Computed values

Compound	Space group	Case	Method	Remark	Result
N on O's site in amorphous In-Ga-Zn oxide (In:Ga:Zn = 1:1:4)	-	at an O site originally bonded to Zn at 1.90 Å, Zn at 1.91 Å, In at 2.07 Å, Fermi level at the conduction band minimum, against ½N2 and ½O2	DD-PBE0	a learned potential made the glass; not checked against measurements, and a related check on crystals missed; a single hole may be bound too weakly; one site in one model; may include the glass's own relaxation	E_f (q = 0) 4.44 eV
amorphous In-Ga-Zn oxide (In:Ga:Zn = 10:1:1)	-	O atom (bonded to 4 In; 3.25 Å from the defect) at an O vacancy holding one H (charge +1; as H on metal; the missing O was bonded to 2 In, 1 Ga and 1 Zn; nearest metals In at 2.1 Å, Zn at 2.2 Å, In at 2.2 Å, Ga at 2.4 Å and In at 3.6 Å)	DFT-r2SCAN	such values missed their lab check; a learned potential made the glass	¹⁷O NMR quadrupolar coupling parameter C_Q -3.03 MHz; electric field gradient asymmetry parameter 0.34
an isolated pair of neutral Ca and Cd atoms	-	lowest electronic state found, positive if the Cd end is positive	scalar-relativistic r²SCAN	-	net electric dipole at a pair distance of 1.2 Å -6.30 D; net electric dipole at a pair distance of 1.3 Å -6.77 D; net electric dipole at a pair distance of 1.4 Å -7.07 D; net electric dipole at a pair distance of 1.5 Å -7.24 D; net electric dipole at a pair distance of 1.6 Å -7.36 D; net electric dipole at a pair distance of 1.8 Å -1.78 D
single O atom inserted into amorphous Ta75Si25	-	averaged over supercells, no ZPE correction	DFT-r2SCAN	not checked against measurements; the glass itself settled at a site, which makes this unsure; for H in metallic glasses such barriers are mostly above the measured ones; a learned potential made the glass	activation energy for diffusion 2.02 eV
SiO2(101) surface (α-cristobalite) bearing 4.9 OH/nm² as single silanols	-	reaction Ga-O-H* + Hf(NMe2)4 → Ga-O-Hf(NMe2)3* + HNMe2 (next cycle's ligand exchange; following O-H* + GaMe3 → O-GaMe2* + CH4 and then O-GaMe2* + H2O → O-GaMe(OH)* + CH4 and then O-GaMe(OH)* + H2O → O-Ga(OH)2* + CH4; the grafted Ga is bonded to one O and one OH of the surface), 1.63 nm² simulation cell	ωB97M-V//r²SCAN+rVV10	not checked against measurements; other bonds change too	energy of reaction between isolated reactants and isolated products -1.32 eV; reaction energy from separated reactants to adsorbed products, before desorption -3.08 eV; E_des of the gaseous product 1.76 eV
ethanethiol/Ti(0001) adsorption system with a bare substrate surface	-	coverage 0.84 × 10¹⁴ cm⁻², molecular state	r²SCAN+rVV10	the slab's magnetism is unchecked; the slab's magnetism is probably much exaggerated; at best metastable, as a reacted form is lower in r2SCAN+rVV10	surface preparation energy (distortion to the adsorption geometry) 0.03 eV; adsorbate preparation energy 0.05 eV; adsorbate-surface interaction energy E_int at the adsorbed geometry -1.58 eV; nonlocal dispersion component of E_ads -0.30 eV
low-density a-InGaZnO4 (ρ = 5.24 g/cm³)	-	In atom (with a share of the trapped electrons; neighbours O at 2.16, 2.21, 2.29 and 2.62 Å; nearest metal Zn at 3.09 Å; 3.19 Å from the defect) at an O vacancy holding one H (charge -1; as H on metal; the missing O was bonded to 1 In, 1 Ga and 1 Zn; nearest metals Ga at 1.7 Å, Zn at 1.9 Å, Zn at 2.9 Å, In at 3.2 Å and In at 3.6 Å)	HSE06 on r²SCAN geometries	such values missed their lab check, which had only other elements; a learned potential made the glass; it may ionize in a larger cell; metals trap two of the electrons, and in HSE06 such forms are almost never as stable as charge +1	C_Q (e²qQ/h) of ¹¹⁵In -150 MHz; electric field gradient asymmetry parameter 0.53
amorphous In-Ga-Zn oxide (In:Ga:Zn = 2:2:1)	-	O atom (neighbours Ga at 1.88 Å (which has 4 O), In at 2.09 Å (5 O), In at 2.18 Å (6 O)), defect-free, quenched sample 1, 1 eV broadening, energy scale calibrated to ZnO's measured peak	r²SCAN with half a core hole	not checked against measurements; a learned potential made the glass	O K-edge absorption cross section at the 1st of 2 peaks 1.01 Mb; maximum cross-section σ_max of O K-edge absorption peak 2 of 2 1.15 Mb
MoO(OH)Br2 adsorbed on Si-terminated tetragonal MoSi2(112)	-	-	rev-vdW-DF2	the surface itself rearranges	net Bader charge of the adsorbate -2.39 e; work function change upon adsorption at one adsorbate per 1.24 nm² 0.44 eV; top harmonic vibrational frequency of the adsorbed species 3352 cm^-1
gaseous Mo(NtBu)F2	-	name: (tert-butylimido)difluoromolybdenum	ωB97M-V//ωB97X-D3(BJ)	-	spin multiplicity of the ground state 3
2×1-reconstructed (100) face of silicon with each row consisting of identically oriented NH2–Si–Si–H dimers	-	band of the Si-H stretch of SiH bonded to three Si (4 modes per cell), slab model with a cell area of 1.2 nm²	r²SCAN+rVV10	-	intensity-weighted centroid of the harmonic frequencies 2127 cm^-1; anharmonic frequency (Morse estimate) 2045 cm^-1; harmonic wavenumber with deuterium substituted for hydrogen 1530 cm^-1
H_i defect in amorphous In-Zn oxide, cation ratio In:Zn = 1:1	-	in charge state -1, bonded as H–O(Zn)3 with O–Zn distances 2.04, 2.12, 2.21 Å, next O 2.4 Å from H	DFT-r2SCAN	a learned potential made the glass; this method's wavenumbers just missed their lab check	O-H stretching mode frequency (harmonic) 3645 cm^-1; R_O-H 0.971 Å; QB(H) 0.58 e
aqueous [MoO3(H2SiO4)]²⁻	-	tetrahedral, singlet, ligand bound by 1 O, protonated at O ×2; ligand, in any protonation state: silicate	B3LYP-D4/C-PCM with no outer waters	-	harmonic wavenumber of the highest-frequency mode 3824 cm^-1
gas-phase reaction Te(SiMe3)2 → Te(SiMe3) + SiMe3	-	-	ωB97M(2)//PBE0-D3(BJ)	spin-orbit coupling is treated only roughly	BDE at 298 K 295.4 kJ mol⁻¹
a-Al2O3 with an OH site density of 7.2 sites/nm²	-	inhibitor layer of benzoic acid (bound by PhCOOH + OH* → C7H5O2* + H2O), 1.11 nm² periodic slab model	r²SCAN+rVV10	this method missed its lab check on layers' densities and losses; one patch of a glass that a learned potential made; the slab has a lower form	maximum coverage before sites run out or added molecules gain over 1.0 eV less than the first 4.5 molecules per nm²
decomposition of surface-bound SiH2I2 to surface-bound SiHI2 and hydrogen adatom on Cu(111)	-	-	RPBE//rev-vdW-DF2	an adsorbate has partly split; the barrier may be far too high, as the path may not begin at the reactant's lowest pose; it probably has a faster way to split; only an estimate, as no saddle converged; a reactant or product has no intact minimum	reaction barrier measured from the adsorbed reactant 0.70 eV
zinc-blende GaAs	F-43m	interstitial Si, charge +2	PBEsol (partly with r²SCAN force constants) + T-matrix	not checked against measurements; the defect's scattering is probably a little low; a weak resonance can come from the cell's size; from a small supercell, whose images affect the defect strongly	resonant frequency of phonon–defect scattering 3.6 THz
Cu2O(100) with 5.6 bridging OH/nm² (model of native copper oxide)	-	reaction Ru(tmm)(CO)3 → Ru(tmm)(CO)2* + CO (Ru(tmm)(CO)3 = tricarbonyl(trimethylenemethane)ruthenium) at a full inhibitor layer of butylphosphonic acid (bound by BuPO3H2 + OH* → PC4H10O3* + H2O; 5.6 per nm²), less one molecule per cell,, 10 Pa gas pressure, 1.43 nm² cell	transition-state theory on HSE06-D3(BJ)//r²SCAN+rVV10	not checked against measurements; a structure isn't fully relaxed; a surface atom is drawn up, over an unknown barrier; from a constrained structure, not a true saddle; the reference layer relaxed to a lower form; with estimated vibrations	Arrhenius activation energy Ea with the adsorbed state as initial state, T = 250 °C 4.22 eV; log10 of the rate constant from the adsorbed state in s⁻¹ at 250 °C -28.3; base-10 logarithm of the reactive sticking coefficient, 250 °C -41.1
HfSiO4	I41/amd	interstitial H next to interstitial H, in its lowest form at each charge	DD-r²SCAN	the pair may not be bound; not checked against measurements	E(2+/0) - E_VBM 4.58 eV; pressure coefficient of ε(+2/0) − EV -3 meV/GPa; linear pressure coefficient of E_CBM − ε(+2/0) 27 meV/GPa
the reaction CH2NCH* → CH2NC* + H* on Si-terminated NiSi2(111)	-	-	optB88-vdW//rev-vdW-DF2	not checked against measurements; the surface itself rearranges	energy of reaction with all species adsorbed separately 0.42 eV
2-atom nickel cluster supported on bare β-Si3N4(0001)	-	best structure from the search, no reaction with the substrate	HSE06+D3(BJ)//r²SCAN+rVV10	the same calculation in r2SCAN+rVV10 missed its lab check; the surface is metastable, as it has a lower form	average adatom–adatom binding energy per atom of the cluster, isolated-adatom reference (positive = attractive) 0.03 eV; reaction energy for cluster(N) → cluster(N−1) + isolated adatom, all adsorbed 0.06 eV; cluster binding energy per atom with respect to atoms in vacuum (> 0 if bound) 3.99 eV
Rh(211) with adsorbed cyclo-CCCH(O)CHCHCH	-	-	rev-vdW-DF2	-	closest O(ads)–Rh(surf) contact 2.06 Å; closest C(ads)–Rh(surf) contact 2.00 Å; O–C bond distance in the adsorbate 1.44 Å; r_max(C–C), adsorbate-internal bonds 1.53 Å
Ta	#229	free-standing 1.87 nm thick (110) film, 8 ML thick	PBEsol on rescaled r²SCAN geometries	not checked against measurements	E − E_bulk per atom at 0 K 0.307 eV/atom; excess energy per unit nominal surface area at 0 K 2.58 J/m^2
wurtzite polymorph of Al0.83Sc0.17N with 4.17 vacancies per 100 cation sites charge-balanced by 4.17 vacancies per 100 N sites	-	zero external stress, single Al38Sc8N46 SQS cell, concerted ferroelectric switching via layered hexagonal geometry	r²SCAN+rVV10	this method missed its lab check; real films switch at far lower fields	intrinsic coercive field from the maximum slope of the switching path, forward 15.1 MV/cm; intrinsic coercive field for backward switching, from the steepest slope of the energy path 16.2 MV/cm
Nb2N	#162	vacancy-mediated W diffusion, substitutional on the Nb site, paired with V_Nb	HSE06 on r²SCAN geometries	not checked against measurements; a hybrid on so coarse a k-mesh is unreliable in a metal; activation energies built on it missed their lab check	migration barrier within the (001) plane 3.76 eV; highest transition-state energy among the impurity hops, referenced to the ground-state impurity–vacancy complex 3.76 eV
the reaction AlH(CH3)2Br* → AlH(CH3)2* + Br* on Al/Sc-terminated Al3Sc(111)	-	-	r²SCAN+rVV10//rev-vdW-DF2	the same calculation in rev-vdW-DF2 missed its lab check; no saddle, as the path falls straight to the products; the top lies below the separated reactants or products	maximum energy along the proposed reaction path, relative to the adsorbed reactant -0.05 eV
decomposition of surface-bound CH3CH to surface-bound CH3C and hydrogen adatom on Mo(321)	-	-	harmonic transition-state theory on RPBE//rev-vdW-DF2	-	log10(k1/s⁻¹), forward step, T = 200 °C 9.4; log10(k1/s⁻¹), forward step, T = 300 °C 10.0; log10(k1/s⁻¹), forward step, T = 400 °C 10.5; log10 of the reverse rate coefficient in s⁻¹ per surface site at 300 °C, for unit coverages of the reacting species 3.2
β-Ga2O3:Sc (C2/m, [Sc] = 6.3×10²⁰ cm⁻³, on 1.67% of Ga sites)	-	r2SCAN cell dimensions of the dopant-free crystal, periodic neutral dopants on 6-coordinate sites with O ligands, spin-orbit effects excluded	DFT-r2SCAN	not checked against measurements	number of free carriers each dopant contributes to the host bands 0.00
the gas-phase reaction Mg(OtBu)2 + NH3 → Mg(NH2)(OtBu) + tBuOH	-	-	ωB97M(2)//PBE0-D3(BJ)	not checked against measurements; the saddle lies below the separated products; the reactants first form a complex; the barrier from the reactants' complex may be much higher	enthalpy of activation, ΔH‡, at T = 298 K for a single step, with separated reactants as the zero of enthalpy -36.2 kJ mol⁻¹
reaction B(NH2)2(g) + e⁻ → B(NH2)⁺(g) + NH2(g) + 2e⁻	-	-	B2GP-PLYP-D3(BJ)//ωB97X-D3(BJ)	not checked against measurements	Eth (thermochemical, 0 K) 12.82 eV
aqueous half-reaction [RuF(OH)(H2O)4]²⁺ + e⁻ ⇌ [RuF(OH)(H2O)4]⁺	-	-	ωB97M-V/SMD//B3LYP-D4 with no outer waters and a literature proton hydration energy	this method missed its lab check; the method's mean absolute error on like measurements is 0.49 V	E° vs SHE 1.78 V
pristine NiSi(010) in the Pnma setting with b as the smallest lattice parameter	-	surface Ni atom (bonded to 4 Si, and to Cl of the adsorbate; 0.2 Å above the adsorbate-free surface's top heavy atom; one of 2 alike) beside reacted MoOCl4 (split into Cl3MoO (on Ni and Si) and Cl (on Si)), adsorbed at an areal density of 0.89/nm²	PBEsol ΔSCF on r²SCAN+rVV10 geometries	its lab check passed, but had no case like this; the thin slab distorts; the surface is metastable, as it has a lower form; other products may be lower	ΔEB(Ni 2p3/2) relative to the substrate line -0.86 eV